Formula & Space group & Case & Theory & net magnetic moment μ [μ_B/atom] \\
\hline
Fe$_{5}$Co$_{2}$Ni$_{3}$(110) surface & P2/m & 4.3 Å slab & DFT (PBEsol) & 1.9 \\
CdI2-type FeBr2 & P-3m1 & sheet, 3 layers & DFT (PBEsol) & 1.3 \\